First-principles data

Q: What does ωB97M-V/SMD//B3LYP-D4 give for the second transition state in the aqueous cleavage of the Si-O bond of Si(OH)2-O in the ring Si(OH)2O(SiH2O)4 (a cluster model of SiO2) by H2F3⁻ (3 further explicit waters, etchant at 1 mol/L, associative path; at this point: Si-O breaks and 2 H transfers)?
A: The Si-O Wiberg bond order (bond to the leaving group) is 0.37, the intrinsic atomic orbital charge on the central Si is 1.91 e and the intrinsic atomic orbital charge on the leaving O is -0.90 e.